compound; space group; method; remark; result
rhombohedral HgMo6S8; R-3, rhombohedral; r2SCAN; -; "ε_1 at 633 nm 15; imaginary dielectric function ε_2(633 nm) 17"
orthorhombic Fe2Rh3Si; Cmmm, orthorhombic; r2SCAN; -; "Fe 3d PDOS at E_F (states/eV/Fe atom) 0.79; Rh 4d PDOS at E_F (states/eV/Rh atom) 0.29; Si 3p PDOS at E_F (states/eV/Si atom) 0.14"
orthorhombic BCoMgO4; Pnma, orthorhombic; r2SCAN+U; -; formation energy per atom -2.34 eV atom⁻¹
Ba3Sr7Ca2; P2/m; r2SCAN; -; "Ba 5d PDOS at E_F (states/eV/Ba atom) 0.91; Sr 4d PDOS at E_F (states/eV/Sr atom) 0.63; Ca 3d PDOS at E_F (states/eV/Ca atom) 0.48"
trigonal AlF6MnNa; P-31c, trigonal; r2SCAN+U; -; "largest local spin moment inside an integration sphere 4.33 μ_B; mean spin splitting ⟨ΔE_s⟩ of the filled bands (topmost 1 eV) 0.002 eV; average spin splitting in the lowest 1 eV of unoccupied states 0.001 eV; altermagnetic stabilisation energy, min E_other − min E_AM 0.2 meV per magnetic atom"
triclinic Ba2Nb10O30Sr3; P1, triclinic; r2SCAN with spin–orbit coupling; -; "spin splitting of the valence band 0.00 meV; SOC-induced conduction-band spin splitting 3 meV"
orthorhombic Hf3Li14O14Rb2; Immm, orthorhombic; r2SCAN; -; "calculated minimum direct band gap 5.46 eV; calculated band gap including spin-orbit coupling 5.40 eV"
tetragonal H5Li4Rh; I4/mmm, tetragonal; r2SCAN; -; ρλ along the worst axis 19.6 ×10⁻¹⁶ Ω m²
orthorhombic O3SeSr; Pnma, orthorhombic; r2SCAN; -; B_0 56 GPa
Ce4Ni6Al23; C2/m; r2SCAN; -; "Al 3p electron count per atom (filled states) 2.1; DOS-weighted average of E − E_F over occupied Al 3p states -3.63 eV"
cubic Mn4MoTa; F-43m, cubic; r2SCAN; -; "shortest Mn–Mn bond length 2.46 Å; minimum Mo–Mn interatomic distance 2.89 Å; minimum Ta–Mn interatomic distance 2.89 Å"
Y3IrCu2Al3; P-62m; r2SCAN; metallic, and in good metals electrons carry most of the heat; "electronic heat conductivity λ_e at room temperature by the Wiedemann–Franz–Lorenz law 7.7 W/m·K; B/G 2.70; longitudinal sound velocity 4.68 km s⁻¹; transverse sound velocity 2.33 km s⁻¹; average speed of sound 2.62 km s⁻¹; Debye characteristic temperature 290 K; minimum lattice thermal conductivity 0.72 W/m·K"
CaPtIn6; P4/mmm; r2SCAN; -; "rigidity modulus 21.5 GPa; E-modulus 57.7 GPa; Poisson's ratio 0.34; density ρ 7.58 g/cm3; bulk modulus 59.2 GPa; elastic anisotropy index Aᵁ 0.08"
orthorhombic KNi4O12P3; Pnnm, orthorhombic; r2SCAN+U; -; "O 2p electron count per atom (filled states) 5.1; band center ε_2p − E_VBM of occupied O states -3.63 eV"
monoclinic CFSc3Se; P21/m, monoclinic; r2SCAN; -; "interband part of Im ε(ω) at a photon energy of 3 eV 6.3; interband part of Im ε(ω) at a photon energy of 5 eV 7.7"
monoclinic C4Sc2TaW; P2/m, monoclinic; r2SCAN; -; "interband part of Im ε(ω) at a photon energy of 0.5 eV 15; interband part of Im ε(ω) at a photon energy of 0.75 eV 12; interband part of Im ε(ω) at a photon energy of 1 eV 9.4; interband part of Im ε(ω) at a photon energy of 1.25 eV 9.6; interband part of Im ε(ω) at a photon energy of 1.5 eV 11; interband part of Im ε(ω) at a photon energy of 2 eV 17"
monoclinic Be2Cs2O3; P21/c, monoclinic; HSE06; -; "calculated minimum direct band gap 4.87 eV; calculated band gap including spin-orbit coupling 4.76 eV"
Ca3Y2Si3O12; Ia-3d; r2SCAN with spin–orbit coupling; -; "spin splitting of the valence band 0.00 meV; valence-band spin-splitting constant 0.00 eV Å; SOC-induced conduction-band spin splitting 0.00 meV; spin-splitting coefficient α for conduction electrons 0.00 eV Å"
tetragonal Co5Ga4Mn; P4/mmm, tetragonal; r2SCAN; -; "Ga 4p electron count per atom (filled states) 2.4; DOS-weighted average of E − E_F over occupied Ga 4p states -4.42 eV"
monoclinic FeMnZr; Pm, monoclinic; r2SCAN; -; magnetization M 0.70 μB per atom
KPaPd2Sb2; P-3m1; r2SCAN+rVV10; -; "average atomic basin volume of potassium from Bader analysis 22.1 Å^3; average atomic basin volume of protactinium from Bader analysis 21.1 Å^3; average atomic basin volume of palladium from Bader analysis 23.8 Å^3; average atomic basin volume of antimony from Bader analysis 32.9 Å^3"
Ta3CrAl2C2; P3m1; r2SCAN; -; "Bader partial charge averaged over Ta sites 1.01 e; Bader partial charge averaged over Cr sites 0.88 e; Bader partial charge averaged over Al sites -0.09 e; Bader partial charge averaged over C sites -1.87 e"
Pt2TiAl; I4/mmm; r2SCAN; -; Fermi-level density of states 0.72 per eV per atom
orthorhombic CaMg5Sn2; Immm, orthorhombic; r2SCAN; -; "electric field gradient V_zz at Ca 2.14 ×10²¹ V/m²; calcium electric field gradient (EFG) asymmetry parameter 0.01; magnitude of C_Q(Ca) 2.11 MHz; max. NQR freq. (Ca) 0.453 MHz; electric field gradient V_zz at Sn -4.75 ×10²¹ V/m²; tin electric field gradient (EFG) asymmetry parameter 0.69"